Calculated properties

According to PET-MAD-S 1.6 (machine-learned potential), ordered Hf<sub>0.5</sub>Ti<sub>0.5</sub>WO<sub>4</sub> (Cmmm) has an incompressibility of 246 GPa.
At the PBE level, LaZn<sub>2</sub>CP (P4mm) shows a V/N of 18.6 A^3/atom.
According to PBEsol, the (11-20) surface of AgGaSeTe (P3m1) (5.8 Å film) has a mean nearest-neighbour distance of 2.508 Å, a film thickness (nucleus to nucleus) of 5.233 Å and a shortest nearest-neighbor distance of 2.427 Å.
According to SevenNet-0 (machine-learned potential), a 2D sheet of ordered Hf<sub>0.5</sub>Zr<sub>0.5</sub>STe<sub>0.5</sub>Se<sub>0.5</sub> has a mixing energy relative to isostructural HfZrS<sub>2</sub>Se<sub>2</sub> and HfZrS<sub>2</sub>Te<sub>2</sub> sheets of -13.04 meV per atom.
According to HSE06@PBE, the (110) face of aluminum orthotantalate (I4<sub>1</sub>md) (4.6 Å thick) has a computed lowest direct bandgap of 5.668 eV.
According to revPBE+D3, ordered BiSbSe<sub>0.75</sub>S<sub>0.75</sub>Te<sub>1.5</sub> (Pm) (remark: doubtful: it includes the strain energy of another functional's geometry) has an alloy formation enthalpy from the R3m parent compounds Bi<sub>2</sub>Sb<sub>2</sub>S<sub>3</sub>Te<sub>3</sub> and Bi<sub>2</sub>Sb<sub>2</sub>Se<sub>3</sub>Te<sub>3</sub> of 3.703 meV per atom.
According to PBEsol, the (001) face of ordered NiGe<sub>0.5</sub>Si<sub>0.5</sub> (P2<sub>1</sub>) (9.2 Å thick) has a workfunction of 4.62 eV.
According to PBEsol, tin incorporated on the antimony sublattice (site 2 of 2) in beta-diantimony tritelluride (on 1 of 12 sublattice sites) has a substitution energy of -0.31 eV.
At the PBEsol level, AgNaO (F-43m) shows a unit-cell edge length a of 5.592 Å, a theoretical density of 5.578 g/cc, a mean nearest-neighbour distance of 2.421 Å and a shortest nearest-neighbor distance of 2.421 Å.
At the r2SCAN level, the (001) surface of ZrTa2C3 (Immm) (9.6 Å film) shows a mean density of states in a window of roughly ±0.2 eV centred on E<sub>F</sub> of 0.368 states/eV per atom.
At the PBEsol level, a slab model of the (101) surface of zinc gallium sulfide (≈9-Å-thick layer with the outermost S substituted by O, indices in the ordered crystal's lattice basis) shows a mean nearest-neighbour distance of 2.047 Å, a vertical height h between the lowest and highest atoms of 7.128 Å and a nearest-neighbor distance between a substituted site and the rest of the film of 1.741 Å.
According to PBE, CoBr<sub>2</sub>Cl (Cmcm) (remark: doubtful: it includes the strain energy of another functional's geometry) has an alloy formation enthalpy from the P63/mcm parent compounds CoCl<sub>3</sub> and CoBr<sub>3</sub> of -1.968 meV per atom.
According to rVV10, I substituting for Te in PbSnSe2Te (R3m) (1 in 7) has a unit-cell edge length a of 4.231 Å, a unit-cell edge length c of 29.60 Å, a mean dopant-site bond length (CN = 3) of 3.343 Å and a volume change per atom of 0.949 %.
According to PBEsol, the (10-10) face of delta-SnAu (7.5 Å thick) has a surface formation energy of 0.72 J/m^2.
According to PBEsol, a neutral H interstitial in HfZrSi2O8 (I-4m2) (36-atom cell, from the pure elements) (remark: doubtful: it includes the strain energy of another functional's geometry) has a defect formation energy of 2.98 eV.
According to PBE, ordered Ta<sub>0.5</sub>Nb<sub>0.5</sub>C (P-6m2) has a unit-cell edge length a of 3.721 Å and a unit-cell edge length c of 13.23 Å.